{"formula": "alpha-quartz GeO2", "sg": "P3121", "case": "Al on Ge's site next to Si on Ge's site, charge 0, spin 1/2, about C1 symmetry, nucleus: Al with 4 O at 1.70 to 1.87 Å, part of the defect, 1.87 Å from the atom with the most spin", "xc": "PBEsol on HSE06 geometries", "remark": "HSE06, which gave the structure, may spread the hole too far; the isotropic part lacks core polarization", "isotropic ²⁷Al hyperfine coupling a [MHz]": -24.6, "axial ²⁷Al hyperfine coupling b (A∥ = a + 2b) [MHz]": 0.36}
{"formula": "alpha-Al2O3", "case": "O vacancy defect next to a substitutional La impurity at the Al site, charge +1, spin 1/2, about C1 symmetry, nucleus: Al with 5 O at 1.74 to 1.98 Å, 3.86 Å from the atom with the most spin", "xc": "DD-PBE0 on HSE06 geometries", "remark": "the isotropic part lacks core polarization", "isotropic ²⁷Al hyperfine coupling a [MHz]": 22.8, "axial ²⁷Al hyperfine coupling b (A∥ = a + 2b) [MHz]": 3.87}
{"formula": "AlN", "case": "H at an interstitial site next to a substitutional Ti impurity at the Al site, charge -1, spin 1/2, about Cs symmetry, nucleus: Al with 4 N at 1.85 to 1.91 Å, 3.25 Å from the atom with the most spin, mean of 2 alike", "xc": "DD-PBE0 on HSE06 geometries", "remark": "the isotropic part lacks core polarization", "isotropic ²⁷Al hyperfine coupling a [MHz]": 3.02, "axial ²⁷Al hyperfine coupling b (A∥ = a + 2b) [MHz]": 0.56}
{"formula": "monoclinic HfO2", "sg": "P2_1/c", "case": "substitutional Al impurity at the Hf site next to a substitutional Al impurity at the Hf site, charge -1, spin 1/2, about C1 symmetry, nucleus: Al with 4 O at 1.84 to 1.88 Å, part of the defect, 2.62 Å from the atom with the most spin", "xc": "r2SCAN on HSE06 geometries", "remark": "this charge is never the stable one; the isotropic part lacks core polarization", "isotropic ²⁷Al hyperfine coupling a [MHz]": -13.1, "axial ²⁷Al hyperfine coupling b (A∥ = a + 2b) [MHz]": 0.36}